{"formula": "aqueous [Zr(OH)3(H2O)3]⁺", "case": "distorted octahedral, singlet", "xc": "ωB97M-V/SMD//B3LYP-D4 with no outer waters", "Zr–OH Wiberg bond index (min)": 0.90, "max Wiberg BO for Zr–hydroxo bonds": 0.91, "Zr–O(H2O) WBI": 0.30}